compound & space group & system & functional & bulk modulus [GPa] \\
\hline
BaCsInTe$_{5}$Th & Cmc2$_{1}$, No. 36 & - & r²SCAN+rVV10 & 20 \\
AgCd$_{2}$CsF$_{6}$ & Pmc2$_{1}$, No. 26 & - & r²SCAN+rVV10 & 70 \\
Nowotny–Juza LiNZn & - & - & DFT (r2SCAN) & 129 \\
Hf$_{3}$Pd$_{2}$ & I4/mmm, No. 139 & NM calculation & DFT (r2SCAN) & 135 \\
CeRh3B2 & P6/mmm & - & DFT (r2SCAN) & 220 \\
MnPRu$_{2}$ & Fm-3m, No. 225 & - & DFT (r2SCAN) & 250 \\
IrNaTe$_{4}$ & P2$_{1}$/c, No. 14 & - & DFT (r2SCAN) & 55 \\
CaO$_{6}$PbTe & P312, No. 149 & - & DFT (r2SCAN) & 98 \\
CrF$_{3}$O$_{3}$Re & P1, No. 1 & - & r²SCAN+U & 34 \\
Au4Ti5N4 & R-3m & - & DFT (r2SCAN) & 201 \\
Ge$_{2}$Hg$_{3}$Te$_{8}$Tl$_{2}$ & C2, No. 5 & - & r²SCAN+rVV10 & 18 \\
Ga$_{2}$IrRuY$_{2}$ & Pmc2$_{1}$, No. 26 & - & DFT-PBE & 117 \\